Within r2SCAN, cubic Sn4BN3 in Pm-3m is found to have a volume of 13.9 Å³/atom.

Within LDA, tetragonal CoRhSi4 in P4/mmm is found to have a volume of 13.4 Å³/atom.

Within vdW-DF3-opt1, RuPdO2 in R-3m is found to have a volume of 11.3 Å³/atom.

orthorhombic Sn2Ge4SiC in Fmm2 (uniaxial [001] strain of +1.6%) was studied in AM05, where its density of states within about 0.2 eV of the Fermi level equals 0.055 states/eV per atom, its energy relative to the unstrained cell equals 1.551 meV/atom and its uniaxial stress, positive in tension equals 1.433 GPa.